compound, symmetry, case, method, remark, result, observed
WGe2, I4/mmm, +0.5% isotropic strain within the (100) plane, CHGNet 0.3.0 (machine-learned potential), -, strain energy 0.429 meV atom⁻¹; half-trace of the in-plane stress tensor (compression negative) 0.859 GPa, -
SiSn, P-3m1, -, DFT (LDA), -, mean atomic volume 26 Å3/atom, -
Pb6SeTe5, C2/m, -, GFN1-xTB (tight binding), -, Voigt–Reuss–Hill shear modulus 48.14 GPa; aggregate Young's modulus Y (VRH) 123.5 GPa; isotropic Poisson ratio (VRH) 0.282; longitudinal wave velocity of the polycrystalline aggregate 4.142 km s⁻¹; vt (polycrystal) 2.281 km s⁻¹; Debye temperature from elastic constants 245.5 K, -
Cd3GaC, Pm-3m, -, PET-OMat-S (machine-learned potential), -, Voigt–Reuss–Hill shear modulus 10.56 GPa; aggregate Young's modulus Y (VRH) 29.73 GPa; elastic stiffness constant C11 69.27 GPa; elastic stiffness constant C12 45.75 GPa; elastic stiffness constant C44 9.83 GPa; isotropic Poisson ratio (VRH) 0.407, -
HgBr, P63mc, -, r2SCAN+D3(BJ), -, density 7.450 g/cm^3; nearest-neighbor distance averaged over all atoms 2.777 Å; a-axis length 3.906 Å; unit cell dimension c 9.465 Å; shortest Hg–X distance (X any atom) 2.777 Å, HgBr (I4/mmm): density = 7.51 g/cm³
In3GaSe4, I-42m, +1% isotropic strain within the (001) plane, CHGNet 0.3.0 (machine-learned potential), -, mean atomic volume 28 Å3/atom, -
HfTi3Si4, Pm, +2% isotropic strain within the (001) plane, DFT-PBEsol, -, mean atomic volume 16 Å3/atom, -
Mg3SeTe2, I-4m2, -, DFT-PBEsol, -, electron effective mass 0.19 m0, -
Ti6Ni16Si7 G-phase, -, -, DFT-PBE, -, highest spin magnetic moment among all atomic sites 0.000 μ_B, -
La4PbSb2, I-42d, +0.8% biaxial strain in the (001) plane, RPBE, "doubtful: the average over energy may be far from the value at the Fermi level itself, and can even change the other way", N(E) within ~0.4 eV of EF 0.826 states/eV per atom, -
Rb2FeGe2O6, C2221, -, PBE+U, -, highest spin magnetic moment among all atomic sites 3.710 μ_B, -
K2OsF5Br, I4mm, -, DFT-HSE06, -, highest spin magnetic moment among all atomic sites 1.647 μ_B, -